{"formula": "ordered Ga0.25Al0.75P0.75As0.25", "sg": "Amm2", "xc": "hybrid DFT (HSE06)", "calculated minimum direct band gap [eV]": 2.047}
{"formula": "vanadium(IV) sulfide", "sg": "R-3m", "xc": "r²SCAN+D3(BJ)", "magnetic moment [Bohr magnetons per atom]": 0.32}
{"formula": "intermetallic Au3Ag2", "sg": "C2/m", "case": "-1.2% biaxial strain parallel to (001)", "xc": "EAM (force field)", "cell volume per atom [Å3/atom]": 16.7}
{"formula": "ordered Cd0.25Hg0.75Se0.75Te0.25", "sg": "R3m", "xc": "Stillinger-Weber (force field)", "elastic stiffness constant C44 [GPa]": 17.78, "Poisson's ratio (Hill)": 0.324, "isotropic aggregate VP [km s⁻¹]": 3.152, "polycrystalline transverse sound velocity [km s⁻¹]": 1.609, "Debye temperature derived from elastic moduli [K]": 173.8}
{"formula": "intermetallic La2Ir2Ag", "sg": "Immm", "xc": "DFT (PBEsol)", "cell volume per atom [Å3/atom]": 21.9}
{"formula": "SnGe8C", "sg": "R3m", "xc": "hybrid DFT (HSE06)", "calculated band-gap energy [eV]": 0.00}
{"formula": "indium aluminum antimonide In5AlSb6", "sg": "Pmm2", "xc": "r²SCAN0", "calculated band-gap energy [eV]": 1.29}
{"formula": "hafnium nitride Hf4N", "sg": "Cmmm", "case": "at the lattice parameters of Ti4N", "xc": "WC", "density of states within about 0.2 eV of the Fermi energy [states/eV per atom]": 0.540}
{"formula": "BaMg2SeS2", "sg": "Immm", "xc": "TASK", "calculated band-gap energy [eV]": 3.22}
{"formula": "SrCaNI", "sg": "P-3m1", "case": "-1.5% biaxial strain parallel to (0001)", "xc": "DFT (r2SCAN)", "remark": "without LO-TO splitting", "top zone-centre optical mode [1/cm]": 459}
{"formula": "intermetallic CdY2Ag", "sg": "P4/mmm", "case": "+2.4% biaxial strain parallel to (001)", "xc": "DFT (PBEsol)", "remark": "doubtful: differences from other cells or methods may come from unequal k-meshes, smearings or other settings", "min. optical phonon freq. at Γ (imag. as negative) [1/cm]": 73.94}
{"formula": "calcium silver titanium sulfide CaAg2TiS4", "sg": "I-4", "xc": "DFT (PBEsol)", "remark": "without LO-TO splitting", "top zone-centre optical mode [1/cm]": 408}
{"formula": "lanthanum silver silicide LaAgSi", "sg": "I-4m2", "xc": "hybrid DFT (HSE06)", "density of states within about 0.2 eV of the Fermi energy [states/eV per atom]": 0.526}
{"formula": "lutetium niobium sulfide LuNbS4", "sg": "I41/a", "xc": "DFT (PBEsol)", "remark": "doubtful: the cell is unstable against strain in DFT", "elastic stiffness constant C11 [GPa]": 102.4, "elastic stiffness constant C12 [GPa]": 84.58, "elastic stiffness constant C13 [GPa]": 46.81, "elastic stiffness constant C33 [GPa]": 93.93, "elastic stiffness constant C44 [GPa]": -3.37}
{"formula": "barium lead oxide", "sg": "Imma", "xc": "evGW@r²SCAN", "remark": "doubtful", "calculated band-gap energy [eV]": 0.91}
{"formula": "MgGeAs2", "sg": "I-42d", "case": "on the lattice of MgSiAs2", "xc": "LAK", "calculated minimum direct band gap [eV]": 1.625}
{"formula": "zinc scandium aluminum oxide Zn2ScAl3O8", "sg": "R-3m", "xc": "DFT (PBEsol)", "elastic stiffness constant C13 [GPa]": 107.7, "elastic stiffness constant C33 [GPa]": 375.0, "elastic stiffness constant C44 [GPa]": 82.17, "Poisson's ratio (Hill)": 0.284, "isotropic aggregate VP [km s⁻¹]": 8.263, "polycrystalline transverse sound velocity [km s⁻¹]": 4.539}
{"formula": "intermetallic NbRuCu2", "sg": "P4/mmm", "case": "at the lattice parameters of NbRuIr2", "xc": "HISS+SOC", "calculated band-gap energy [eV]": 0.00}
{"formula": "PbZn3Se2STe", "sg": "Cm", "xc": "DFT (PBEsol)", "static dielectric constant": 14.9}
{"formula": "intermetallic Pt2Pd3", "sg": "I4/mmm", "case": "+1.5% biaxial strain parallel to (110)", "xc": "DFT (r2SCAN)", "remark": "without LO-TO splitting", "top zone-centre optical mode [1/cm]": 197}
{"formula": "C3Ge2Si", "sg": "Imm2", "xc": "DFT (r2SCAN)", "cell volume per atom [Å3/atom]": 11.8}
{"formula": "BaSr3Mg2P4", "sg": "Cm", "xc": "DFT (r2SCAN)", "mean Ba–neighbor distance (7 nearest neighbors) [Å]": 3.259, "mean Sr–neighbor distance (7 nearest neighbors) [Å]": 3.253}
{"formula": "bismuth aluminum selenide BiAlSe3", "sg": "R3m", "xc": "DFT-LDA", "cell volume per atom [Å3/atom]": 23.7}
{"formula": "intermetallic SrAuSn", "sg": "P63/mmc", "xc": "DFT (r2SCAN)", "density of states within about 0.2 eV of the Fermi energy [states/eV per atom]": 0.829, "orientationally averaged unscreened plasma frequency [eV]": 4.506, "ab-plane unscreened plasma frequency [eV]": 4.579, "c-axis Drude plasma frequency [eV]": 4.357, "orientationally averaged ρλ figure of merit [10⁻¹⁶ Ω m²]": 13.27, "ab-plane ρ × λ [10⁻¹⁶ Ω m²]": 15.33}